r2SCAN+rVV10 predicts that Sn-doped polar orthorhombic ZrO2 (Pca2₁) with Sn on 6.25% of cation sites ((111) thin film under -2% biaxial strain, one quasirandom Zr30Sn2O64 supercell) has an effective coordination number of Sn of 6.7, a mean bond length of Sn of 2.111 Å, an effective coordination number of Zr of 6.8, a mean bond length of Zr of 2.132 Å, an effective coordination number of O of 3.4 and a mean bond length of O of 2.130 Å.